CH3CH2O(a) → CH3CHO(a) + H(a) on the W(110) facet by rev-vdW-DF2 (remark: not checked against measurements) -> ΔE_r (each adsorbed species calculated separately) -0.30 eV
elementary step cyclo[CCHCH(O)CHCH]* + O* -> cyclo[CCCH(O)CHCH]* + OH* on the Ir(211) surface by r2SCAN+rVV10//rev-vdW-DF2 (remark: not checked against measurements) -> ΔE_r (each adsorbed species calculated separately) -0.15 eV
bare (100) face of TiN, reaction InCp → C5H4In* + H* (by C-H scission, with the H going to the surface's N; InCp = (cyclopentadienyl)indium), supercell area of 1.16 nm² by r2SCAN+rVV10 (remark: not checked against measurements; its electronic state is in doubt) -> ΔE_rxn (separated reactants → adsorbed products) 0.18 eV
bare Mo(110) slab, reaction MoCl5 → MoCl4* + Cl* at a full inhibitor layer of hexanethiol (bound by HexSH → C6H13* + S* + ½ H2; 2.6 per nm²), supercell area of 1.54 nm² by r2SCAN+rVV10 (remark: not checked against measurements; other bonds change too; the inhibitors move aside, over an unknown barrier) -> ΔE_rxn (separated reactants → adsorbed products) -3.13 eV